Simulation summary

SCAN run on tetragonal Ga2PN (P-4m2) (remark: doubtful: it includes the strain energy of another functional's geometry) finished: energy of mixing ΔE_mix (reference states: GaP and GaN, both in space group F-43m) = 256.1 meV/atom